crystal; symmetry; functional; shortest Ti–N bond length [Å]; shortest Ti–S bond length [Å]; shortest Au–Ti bond length [Å]
AuTi₄N₂S; P6̄m2, #187; DFT (r2SCAN); 2.08; 2.47; 2.83